First-principles data

| Compound | Space group | Method | Remark | Formation energy [eV per atom] |
|---|---|---|---|---|
| trigonal Ag2CaSrAs2 | #164 | MS2 | doubtful: it includes the strain energy of another functional's geometry | -0.78 |
| Po3P2 | R-3m | r²SCAN+D3(BJ) | - | 0.27 |
| hexagonal AgHf2N | #194 | GGA-PBEsol | - | -0.94 |
| cubic BaRbP | #216 | RPA@r²SCAN | - | -0.76 |